Computed values

We ran r2SCAN meta-GGA on Ti3SnO8 (Immm, #71) (remark: doubtful: the cell and its end members may not have kept one structure) and found that its energy of mixing ΔE_mix (reference states: SnO2 and TiO2, both in space group P42/mnm) is 26.58 meV/atom.